{"compound": "Mn at the Σ11 (113)[1-10] symmetric tilt grain boundary in fcc Rh", "system": "substituting for Rh 1.3 Å from the boundary plane, one solute atom per 0.84 nm²", "method": "r²SCAN", "remark": "this method missed its lab check", "E_seg vs. substitutional solute in bulk Rh (E_seg < 0: segregation favored) [eV]": -0.08}
{"compound": "the aqueous cleavage of the Si-O bond of Si(CH(CH3)2)(OH)2-OSiH3 (a cluster model of a low-k film or a silane's monolayer) by HF with H3O⁺", "system": "3 further explicit waters, etchant at 1 mol/L, its parts already together, associative path", "method": "ωB97M-V/SMD//B3LYP-D4", "remark": "this method missed its lab check; in ωB97M-V/SMD it lies below a neighboring minimum, so is no barrier from that side", "ΔG_TS4 relative to the sum of the isolated reactants (Si-O scission, T = 25 °C) [kJ mol⁻¹]": 40.6}
{"compound": "MoS2 monolayer on a polar CuInP2S6 monolayer", "system": "2×2 cell on a 1×1 polar layer, mismatch taken up by the polar layer, as its dipole flips from pointing away from MoS2 to pointing at it", "method": "optB86b-vdW", "remark": "not checked against measurements", "energy difference per unit area (final minus initial) [meV/Å²]": -1.57, "change in electrostatic potential discontinuity (vacuum above the slab minus vacuum below it) [V]": 0.827, "change in ΔE_V (E_V of MoS2 minus E_V of the polar layer) [eV]": -0.371, "change in conduction band offset (MoS2 CBM minus polar-layer CBM) [eV]": -0.451, "change in the site-averaged electrostatic potential difference (MoS2 minus polar layer) [V]": 0.399}
{"compound": "the gas-phase dissociation Ta(OH)2⁻ → Ta(OH) + OH⁻", "method": "ωB97M-V//ωB97X-D3(BJ)", "remark": "not checked against measurements", "reaction energy for dissociation at 0 K [eV]": 4.53}
{"compound": "the gas-phase dissociative ionization e⁻ + Hf(MeCp)(NMe2)3 → Hf(MeCp)(NMe2)2 + NMe2⁺ + 2 e⁻", "method": "PBE0-D3(BJ)//ωB97X-D3(BJ)", "remark": "not checked against measurements; a ground state's spin is unsure; the ion is taken intact, though it has a lower isomer", "thermodynamic energy threshold E_thr at 0 K [eV]": 12.42}
{"compound": "H/Si(111) at a coverage of one H on every top-layer Si atom", "system": "etch step (*Si)GeHCl2 + HF(g) → *SiH + GeHCl2F(g) (HF breaking the last Ge-Si back bond), computational cell spanning 1.15 nm² in the surface plane", "method": "r2SCAN+rVV10", "remark": "this method missed its lab check on barriers", "activation barrier relative to the adsorbed reactants [eV]": 2.02, "energy of the transition state with respect to the infinitely separated reactants [eV]": 1.73, "E(TS) − E(adsorbed products) [eV]": 1.95}
{"compound": "Al(CH3)Br2 on the Al/Sc-terminated (111) surface of Al3Sc", "method": "RPBE//rev-vdW-DF2", "remark": "the same calculation in rev-vdW-DF2 missed its lab check on binding energies; some starts fell apart, so it may be short-lived", "harmonic-oscillator adsorption free energy at 10 Pa, 200 °C [eV]": 0.37, "harmonic-oscillator adsorption free energy at 10 Pa, 300 °C [eV]": 0.62, "harmonic-oscillator adsorption free energy at 10 Pa, 400 °C [eV]": 0.88}
{"compound": "stack of La-doped HfO2/SiO2 on Si(001)", "system": "interface 2, the first interface of SiO2 with HfO2", "method": "r²SCAN", "remark": "one small model of the interface; the same calculation in HSE06 missed its lab check", "ΔE_V, E_V(a-SiO2) − E_V(a-HfO2) [eV]": -1.26, "CB offset for electrons in a-SiO2 at the a-HfO2 barrier, E_C(a-HfO2) − E_C(a-SiO2) [eV]": -0.66}
{"compound": "Sn-substituted SiGe (F-43m, 0.926% Sn occupancy on the Si site, 2.2×10²⁰ cm⁻³)", "system": "non-SOC calculation, ordered alloy host at its undoped r2SCAN lattice constants, periodic neutral impurity array", "method": "r²SCAN", "remark": "not checked against measurements", "host-band free-carrier count per dopant": 0.00}
{"compound": "H2S on an a-SiO2 slab with surface densities of 2.1 trimethylsiloxy and 2.1 OH per nm²", "system": "0.69 intact molecules per nm²", "method": "r2SCAN+rVV10", "remark": "not checked against measurements; one small patch, and a learned potential made the glass; the surface is metastable, as it has a lower form", "E_slab+ads − E_slab − E_ads,free [eV]": -0.34}
{"compound": "(Ca, Hf)-codoped w-GaN with Ca on 8.33% and Hf on 8.33% of cation sites", "system": "stress-free, single Ga40Ca4Hf4N48 special quasirandom structure, collective polarization reversal through the hexagonal-BN-like intermediate", "method": "r2SCAN+rVV10", "mean displacement of the anion sublattice relative to the cation sublattice [angstrom]": 1.236, "path-averaged effective charge of an anion [e]": -3.00}
{"compound": "the transition state of the gas-phase ligand exchange Ir(acac)(cod) + Si2H6 → IrH(cod) + CH3C(O)CHC(CH3)OSiH2SiH3", "system": "singlet path, step 2 of 2; acac: acetylacetonate, cod: 1,5-cyclooctadiene", "method": "ωB97X-D3(BJ)", "modulus of the imaginary frequency ω‡ [cm⁻¹]": 129, "Ir···Si separation in the additional bonding contact between the reactants [angstrom]": 2.52, "Mayer bond index of the additional Ir–Si bond joining the two reactants": 0.59, "q_Hirshfeld (first reactant fragment) [e]": 0.16}
{"compound": "low-density a-InGaZnO4 model with ρ = 4.75 g·cm⁻³", "system": "O atom (bonded to 2 In and 2 Zn; 3.41 Å from the defect) at an O vacancy (charge +2; the missing O was bonded to 3 In; nearest metals In at 2.2 Å, In at 2.3 Å, In at 2.6 Å, Ga at 3.3 Å and Zn at 3.7 Å)", "method": "r²SCAN", "remark": "such values missed their lab check; a learned potential made the glass; includes a lasting rearrangement of the glass", "¹⁷O NMR quadrupolar coupling parameter C_Q [MHz]": -3.37, "electric field gradient asymmetry parameter": 0.51}
{"compound": "amorphous Si3N4 surface with 4.3 NH2 nm⁻² and 4.3 NH nm⁻²", "system": "reaction NH2* + Si(nBu)(OH)3 → C4H11O3Si* + NH3 (Si(nBu)(OH)3 = butyltrihydroxysilane), 1.16 nm² surface unit cell, gas-phase pressure of 10 Pa", "method": "transition-state theory on ωB97M-V//r2SCAN+rVV10", "remark": "r2SCAN+rVV10 missed its lab check on sticking probabilities; its edge-sharing tetrahedra may be unusually reactive; one patch of a glass that a learned potential made; the slab has a lower form; with estimated vibrations", "Arrhenius parameter E_a for the rate constant from the adsorbed state at 250 °C [eV]": 1.12, "log10 of the first-order rate constant for reaction of the adsorbed species, in s⁻¹, at 250 °C": 1.5, "log10 of the backward rate constant (s⁻¹) at 250 °C": -1.8, "log10 of the fraction of impinging molecules that react at 250 °C": -6.0}
{"compound": "bare bixbyite Y2O3(111)", "system": "reaction Y(tfac)* + Htfac(g) → Y(tfac)2* + H* (on O) (tfac = trifluoroacetylacetonate) at a top Y atom (originally bonded to 5 O), 1.94 nm² cell", "method": "RPBE//r2SCAN+rVV10", "remark": "not checked against measurements; a state may be metastable", "reaction energy of the ligand's uptake [eV]": -0.54}
{"compound": "initially bare α-MoO3(010), after adsorbing 7.0 HF per nm²", "system": "1.29 nm² cell", "method": "r2SCAN+rVV10", "remark": "a rebuilt layer, which a real surface needn't reach; the slab may be too thin", "ΔV_vac relative to the unmodified surface, referenced to the bulk-like potential in the slab interior [eV]": -0.51}
{"compound": "single potassium adatom on an unsupported perfect monolayer of h-BN", "system": "as adsorbed, periodic sheet model with 72 atoms", "method": "r2SCAN+rVV10", "highest occupied eigenvalue aligned to the electrostatic vacuum potential on the atom's side [eV]": -2.57, "E_LUMO − E_vac (atom side) [eV]": -1.73}
{"compound": "a parallel bilayer of MoSe2 sliding from AbA BcB to AbA CaC stacking", "system": "under a vertical pressure of 0.5 GPa, sites lettered from the bottom, anions in capitals", "method": "rev-vdW-DF2", "remark": "not checked against measurements; sensitive to the choice of valence shells", "shear DW energy (FK model) [eV/nm]": 1.007, "E_DW (tensile wall, FK model) [eV/nm]": 1.609, "Frenkel–Kontorova width of a tensile-type domain wall [nm]": 5.42}
{"compound": "gaseous Sn(OH)(dmap)", "system": "name: (1-dimethylamino-2-propoxo)(hydroxo)tin", "method": "ωB97M-V//ωB97X-D3(BJ)", "remark": "not checked against measurements; the ion is at best metastable", "anion vertical detachment energy (after anion rearrangement) [eV]": 1.12}
{"compound": "bare W(110)", "system": "reaction [C5H7O2]* + MoO2Cl2 → Cl* + [C5H7O2]MoO2Cl* at a full inhibitor layer of acetylacetone (enol) (bound by Hacac → C5H7O2* + ½ H2; 2.7 per nm²), 1.48 nm² cell, gas at 10 Pa", "method": "transition-state theory on r2SCAN+rVV10", "remark": "not checked against measurements; an unconfirmed saddle; the top may be a constrained point on the way into the layer; with estimated vibrations", "lg(A/s⁻¹) for the forward reaction of the adsorbed reactant, T = 400 °C": 11.6, "log10 of the first-order rate constant for reaction of the adsorbed species, in s⁻¹, at 400 °C": 4.7}
{"compound": "Pca2_1 ZrO2 (111) slab in vacuum (5 cation layers)", "system": "P ∥ c, 5 H2O(ads) per face, 46 Å² cell", "method": "one-shot HSE06 on r2SCAN+rVV10 orbitals and geometries", "remark": "not checked against measurements; includes the effect of the field from its faces' net charge", "surface excess energy per unit area relative to the parent crystal and gaseous H2O at 0 K, averaged over both sides [J/m2]": -0.282, "ΔE vs. bulk m-phase (P21/c) and free H2O at 0 K [meV per cation]": -18.2}
{"compound": "amorphous HfO2 with 6.7 OH per nm²", "system": "reaction OH* + PhPO3H2 → C6H6O3P* + H2O (with further changes of bonds; PhPO3H2 = phenylphosphonic acid), 1.19 nm² cell, gas at 10 Pa", "method": "transition-state theory on HSE06-D3(BJ)//r2SCAN+rVV10", "remark": "r2SCAN+rVV10 missed its lab check on sticking probabilities; one patch of a glass that a learned potential made; with estimated vibrations", "Arrhenius parameter E_a for the rate constant from the adsorbed state at 250 °C [eV]": 0.12, "log10 of the first-order rate constant for reaction of the adsorbed species, in s⁻¹, at 250 °C": 11.3, "log10 of the fraction of impinging molecules that react at 250 °C": 0.0}
{"compound": "V_O with 2 N substituting for 2 adjacent O, near the amorphous SiO2/amorphous InGaZnO4 interface", "system": "at a depth of 0.8 Å in amorphous InGaZnO4 from interface 1", "method": "HSE", "remark": "one site in one model", "net spin polarization N↑ − N↓ in charge state 0 [Bohr magnetons]": 0.00}
{"compound": "the gas-phase dissociative electron attachment e⁻ + PtOBr → PtO + Br⁻", "method": "PBE0-D3(BJ)//ωB97X-D3(BJ)", "remark": "not checked against measurements; a ground state's spin is unsure", "thermodynamic energy threshold E_thr at 0 K [eV]": -0.37}